Calculated properties

Formula, Space group, Theory, Remark, Result
Sb4Te2Se, R-3m, r2SCAN+D4, without spin-orbit coupling, calculated bandgap 0.00 eV
TbGa3(0001) surface, P6_3/mmc, r²SCAN, -, surface energy σ 1.19 J m-2
V3Fe4Ga, R-3m, OFR2, -, crystal density 8.07 g/cm³; density of states at the Fermi level 0.92 per eV per atom
R-12, Fdd2, rev-vdW-DF2, -, formation enthalpy -1.07 eV/atom
Zr3WN6, Cmc2_1, r²SCAN, -, "lattice thermal conductivity along the a axis at 300 K from the Boltzmann transport equation with r2SCAN 7.06 W/m·K; b-axis lattice thermal conductivity at 300 K from the Boltzmann transport equation with r2SCAN 4.63 W/m·K; lattice contribution to the c-axis thermal conductivity at 300 K from Boltzmann transport theory at the r2SCAN level 7.74 W/m·K; mean free path above which phonons carry half of the heat at 300 K (Boltzmann transport, r²SCAN) 45.2 nm; isotope-pure κph at T = 300 K, averaged over directions (BTE, r2SCAN) 6.52 W/m·K; relative weight of four-phonon processes in the scattering of heat-conducting phonons at 300 K (r2SCAN Boltzmann transport) 3.0 %"
CrTiVTe4, Cm, r²SCAN, -, incompressibility 51 GPa
MgZn4Te5, P3m1, HSE06, -, calculated bandgap 2.17 eV
CuNbTe2, P2_1/m, r2SCAN+rVV10, -, incompressibility 76 GPa